DFT-r2SCAN predicts that an O atom (bonded to 3 Ga at 1.89 to 1.97 Å) in non-crystalline Ga-Zn oxide of metal composition Ga:Zn = 5:1 (pristine structure from quench run 5) (remark: such values missed their lab check; a learned potential made the glass) has an oxygen-17 quadrupolar coupling C_Q of 5.57 MHz and an asymmetry parameter η of the electric field gradient tensor of 0.05.